Computed values

Al(CH3)Br–Cl bond-breaking step Al(CH3)BrCl* → Al(CH3)Br* + Cl* on Al-terminated D023-ZrAl3(110); r2SCAN+rVV10//rev-vdW-DF2 (remark: this method puts whole depositions too far uphill); ΔE of reaction with adsorbates at infinite separation: 0.00 eV
the reaction CHCHCCHCH* + O* → CHCHCCHC* + OH* on Rh(100); rev-vdW-DF2 (remark: not checked against measurements); ΔE of reaction with adsorbates at infinite separation: 0.35 eV
amorphous SrTiO3, reaction Ti-O + NH3 → Ti-NH2 + H-O of one molecule with one Ti-O bond, at one 1.77 Å bond picked for a low transition state, with the attacked Ti bonded to 5 O, and the leaving O to 1 Ti and 3 Sr at angles of 91°, 100° and 147° to the bond; r2SCAN on r2SCAN+rVV10 geometries (remark: the same calculation in r2SCAN+rVV10 missed its lab check on reaction energies; a learned potential made the glass; other bonds change too; the search is unsure in glasses with a metal; the attacked bond doesn't fully break); ΔE_r with respect to the isolated gas molecule and the empty glass host (exothermic if < 0): 0.33 eV
surface reaction NH3* → NH2* + H* on the (211) face of iridium at an initial methylcyclopentadienyl (MeCp) coverage of 1.6 nm⁻², lateral cell area: 1.82 nm²; r2SCAN+rVV10//rev-vdW-DF2 (remark: not checked against measurements); ΔE of reaction with adsorbates at infinite separation: -0.80 eV
(0001)-oriented 4H-SiC in which every outermost silicon atom carries one hydrogen atom, etch step (*C)3Si• + ClF3(g) → (*C)3SiF + ClF2(g) (the dangling bond taking F from ClF3), 0.98 nm² slab model; RPBE//r2SCAN+rVV10 (remark: not checked against measurements; a state is metallic, and so sensitive to the k-mesh; on the hexagonally stacked one of this polytype's two terraces); reaction energy ΔE_r (free reactants to adsorbed products, desorption excluded): -4.36 eV
decomposition of adsorbed SiF2(CH3)2 to adsorbed SiF2CH3 and adsorbed CH3 on the Pt(111) surface; rev-vdW-DF2 (remark: not checked against measurements); ΔE of reaction with adsorbates at infinite separation: -0.92 eV
reaction AlH(CH3)2* → AlH(CH3)* + CH3* on Al-terminated γ-TiAl(110) precovered with 3.7 CH3CH(CH3)O per nm², lateral cell area: 1.37 nm²; optB88-vdW//rev-vdW-DF2 (remark: this method puts whole depositions too far uphill; an adsorbed state may be short-lived; the layer rearranges into a higher form than its reference, and a lower one may exist; the search may have missed a lower arrangement of the layer); ΔE of reaction with adsorbates at infinite separation: -0.51 eV
the reaction HF* → F* + H* on Al/Cu-terminated η2-CuAl(001) (axes b < c < a); optB88-vdW//rev-vdW-DF2 (remark: not checked against measurements); ΔE of reaction with adsorbates at infinite separation: -1.90 eV
amorphous Si2N2O with surface concentrations [NH2] = 1.7 nm⁻², [OH] = 3.4 nm⁻² and [NH] = 3.4 nm⁻², etch step (*N)(*O)2Si(NH2) + H2O(g) → (*O)2Si(NH2)(OH) + *NH (H2O breaking the Si-N back bond), Si site, starting coordination 2 O (1.63, 1.64 Å) + 2 N (1.71, 1.72 Å), rupture of the 1.72 Å bond, lateral cell area 1.18 nm²; rev-vdW-DF2//r2SCAN+rVV10 (remark: not checked against measurements; its edge-sharing tetrahedra may be unusually reactive; one patch of a glass that a learned potential made; one site of one small amorphous model; the surface is metastable, as it has a lower form); product energy relative to the separated reactants: 0.06 eV
reaction Ti(CH3)2Cp2* + H* → Ti(CH3)Cp2* + CH4* on Si/Ti-terminated Ti5Si3(0001); r2SCAN+rVV10//rev-vdW-DF2 (remark: this method puts whole depositions too far uphill; run without spin, with rev-vdW-DF2's change with spin added; the program warned about an electronic state; an adsorbate's ring lies on the surface, and has nearly left its metal); ΔE of reaction with adsorbates at infinite separation: -1.12 eV
AlH2* dissociating to AlH* + H* on Al/Cu-terminated θ-CuAl2(101); optB88-vdW//rev-vdW-DF2 (remark: this method puts whole depositions too far uphill); ΔE of reaction with adsorbates at infinite separation: -0.04 eV
the reaction Al(iPr-amd)(C2H5)* → Al(iPr-amd)* + C2H5* on Al-terminated Ni2Al3(10-11), iPr-amd: N,N'-diisopropylacetamidinate; optB88-vdW//rev-vdW-DF2 (remark: this method puts whole depositions too far uphill); ΔE of reaction with adsorbates at infinite separation: 0.29 eV
C2H5(ads) → C2H4(ads) + H(ads) on tetragonal MoSi2(110) (Mo/Si termination); rev-vdW-DF2 (remark: not checked against measurements); ΔE of reaction with adsorbates at infinite separation: -0.15 eV
reaction Hf(CpH)Cl2* → HfCl2* + CpH* on Hf/N-terminated HfN(100); r2SCAN+rVV10//rev-vdW-DF2 (remark: this method puts whole depositions too far uphill); ΔE of reaction with adsorbates at infinite separation: 0.38 eV
elementary step Si3H8* → SiH3SiH2* + SiH3* on the Si-terminated C54-TiSi2(111) slab bearing 5.9 I per nm², lateral cell area: 1.36 nm²; rev-vdW-DF2 (remark: not checked against measurements; it may split as it lands; the layer rearranges into a higher form than its reference, and a lower one may exist; the surface itself rearranges; the layer has a lower arrangement that the search missed); ΔE of reaction with adsorbates at infinite separation: -0.32 eV
splitting of H2* into 2 H* on Si-terminated tetragonal WSi2(112) with O precoverage of 12.1 per nm², lateral cell area: 1.24 nm²; rev-vdW-DF2 (remark: not checked against measurements; the surface itself rearranges; the layer rearranges into a higher form than its reference, and a lower one may exist; may include a further rebuilding of the surface; the products may have a lower form, or attract); ΔE of reaction with adsorbates at infinite separation: -0.02 eV